Calculated properties

With GGA-PBEsol, we obtain for ordered Mg0.5Zn0.5O in No. 8 (Cm order with 50% unlike pairs) an energy relative to the Cm ordering with 56% unlike pairs of 0.525 meV/atom.